Compound  Symmetry  System  experiment  Theory  Remark  Result
monoclinic ordered W0.5Mo0.5Te1.25S0.25Se0.5  Cm, no. 8  -2.4% equibiaxial strain in (100)  -  r²SCAN+rVV10  -  lattice constant a 28.58 Å; lattice constant b 3.349 Å; lattice constant c 5.794 Å; density 8.481 g/cm³; mean distance to the nearest neighbour 2.567 Å; shortest distance from Te to its first shell of neighbours 2.696 Å
tetragonal PbLi2NP  P4/mmm, no. 123  in the unit cell of Li2PbNAs  -  DFT-PBE  -  bulk modulus 50 GPa
tetragonal Al4Ni3Pt  P4/mmm, no. 123  [110] axis strained uniaxially by -4.5%  -  DFT-r2SCAN  -  density of states within about 0.2 eV of the Fermi level 0.414 states/eV per atom
orthorhombic CsO (caesium peroxide)  Immm, no. 71  at 1 GPa  -  PBE+D3(BJ)  -  theoretical smallest direct gap 1.845 eV
Pd4Al3Ge  R3  -  -  PET-MAD-S 1.6 (machine-learned potential)  -  volume 14.6 Å³/atom
hexagonal AgCo  P63/mmc, no. 194  -  -  DFT (LDA)  -  net moment 0.81 μB/atom
Mo2Co  Fm-3m  at 8 GPa  -  DFT-PBEsol  -  theoretical band gap 0.00 eV
α-Si3N4  P31c  +3% biaxial strain in the (0001) plane, other dimensions held  -  DFT-PBE  doubtful  hole mass (harmonic mean over directions) 1.345 m_e; energy relative to the unstrained cell 30.28 meV/atom
AlCdInO4  R3m  at 7.5 GPa  -  DFT-PBEsol  -  lowest optical phonon at the zone centre (negative if imaginary) 64.02 cm⁻¹
trigonal ordered Ga0.5Al0.5N  P3m1, no. 156  [1-100] axis strained uniaxially by +0.5%  -  DFT-PBEsol  without LO-TO splitting  top optical phonon 698 cm-1
monoclinic GaInO3  Cm, no. 8  [010] axis strained uniaxially by +0.75%  -  DFT-PBEsol  -  longest distance from O to its first shell of neighbours 2.196 Å; mean transverse strain -0.218 %
orthorhombic Sb2Te3 (antimony tritelluride)  Pnma, no. 62  -  Sb2Te3 (R-3m): formation enthalpy -13.9 kcal/mol (298 K, EMF)  optB88-vdW  doubtful: it includes the strain energy of another functional's geometry  energy of formation -0.03 eV/atom
monoclinic MoHfO5  C2, no. 5  at 8 GPa  -  DFT-PBEsol  -  lattice constant a 12.71 Å; lattice constant b 4.756 Å; lattice constant c 5.453 Å; density 7.395 g/cm³; mean distance to the nearest neighbour 1.866 Å
orthorhombic PtFe7  Cmmm, no. 65  -  -  EAM (force field)  -  bulk modulus 206 GPa
orthorhombic Al2InN2As  Imm2, no. 44  -  -  DFT-PBEsol  -  volume 15.0 Å³/atom
tetragonal ordered Sn0.1Si0.9  I-4m2, no. 119  +1% strain along the [001] axis, no transverse cell relaxation  -  DFT-PBEsol  -  mean distance to the nearest neighbour 2.391 Å; shortest distance from Si to its first shell of neighbours 2.368 Å; longest distance from Si to its first shell of neighbours 2.545 Å
orthorhombic ordered AlAs0.75Sb0.25  Amm2, no. 38  in the unit cell of Ga4As3Sb  -  PET-OMat-S (machine-learned potential)  -  bulk modulus 59 GPa
tetragonal ordered InP0.125As0.875  I-42m, no. 121  -0.75% equibiaxial strain in (110)  -  GFN1-xTB (tight binding)  -  volume 27.7 Å³/atom
rhombohedral ordered Si0.5Sn0.5  R3m, no. 160  -  -  DFT (LDA)  doubtful: it includes the strain energy of another functional's geometry  energy of formation 0.15 eV/atom
W3CrO12  Pmm2  -  -  DFT-PBE  -  volume 14.0 Å³/atom
rhombohedral MoMnTaP3  R3, no. 146  -  -  DFT-PBE  -  density of states within about 0.2 eV of the Fermi level 0.645 states/eV per atom; spin polarisation near the Fermi level -6.26 %; largest spin moment on one atom 1.015 μB; Drude plasma energy (mean over directions) 3.325 eV; Drude plasma energy (in the basal plane) 2.851 eV; Drude plasma energy (along c) 4.112 eV
WMoSe2Te2  P-6m2  -  -  PBE+D3(BJ)  -  hole mass (harmonic mean over directions) 0.771 m_e; shear modulus (Hill average) 42.87 GPa; Young's modulus (Hill average) 101.5 GPa; elastic constant C11 168.4 GPa; elastic constant C12 33.14 GPa
cubic ordered Ba0.5Sr0.5TiO3  Fm-3m, no. 225  applied [110]–[001] shear of +4.5%  -  DFT-PBE  -  mean distance to the nearest neighbour 2.149 Å; shortest distance from Ba to its first shell of neighbours 2.773 Å; longest distance from Ba to its first shell of neighbours 2.863 Å
monoclinic VTiTaHfSi8  Cm, no. 8  +2% strain along the [010] axis, no transverse cell relaxation  -  DFT-PBE  -  density of states within about 0.4 eV of the Fermi level 0.466 states/eV per atom
ZrTa2Nb3N6  Cm  -1.5% uniaxial strain along [001]  -  PET-MAD-S 1.6 (machine-learned potential)  -  volume 10.8 Å³/atom
monoclinic PdTiTe4  P2/m, no. 10  in the unit cell of TiFeTe4  -  DFT (LDA)  -  density of states within about 0.4 eV of the Fermi level 0.643 states/eV per atom
BaPbTeSe  R3m  +1% uniaxial strain along [0001]  -  DFT-HSE06  -  theoretical band gap 2.02 eV
tetragonal SnTi2SrO6  P4/mmm, no. 123  -  -  DFT-PBEsol  doubtful  mean electron mass 0.59 m_e
tetragonal CaH2GeO4  I-42d, no. 122  at 6 GPa  -  HSE06@PBE  -  theoretical smallest direct gap 6.498 eV
cubic Co2MnGe  Fm-3m, no. 225  at 8 GPa  Co2MnGe (Fm-3m) at ambient pressure: saturation moment per atom 1.27 μB (magnetisation measurement)  DFT-PBEsol  -  net moment 1.25 μB/atom
wurtzite AlN  P63mc  +2% uniaxial strain along [11-20]  -  DFT-r2SCAN  -  lowest optical phonon at the zone centre (negative if imaginary) 249.4 cm⁻¹
monoclinic Zn2SrN2  P2/m, no. 10  [100] axis strained uniaxially by +0.8%  -  PET-MAD-S 1.6 (machine-learned potential)  -  volume 14.9 Å³/atom